When HfZrGe2O8 [I-4] (biaxially strained by +1.5% in the (001) plane) is calculated with DFT (PBEsol) (remark: doubtful), the harmonic mean of the directional hole effective masses is 1.198 m_e.
We ran vdW-DF-C09 on Li2SbPO6 [R-3] and found that its formation enthalpy is -1.9 eV per atom.
When YSc2GaN4 [R-3m] (R-3m order with 20% unlike pairs) is calculated with DFT (PBE), the volume per atom is 12 Å³/atom.
We ran DFT (PBEsol) on Hf3InN4 [Pm-3m] and found that its volume per atom is 12 Å³/atom.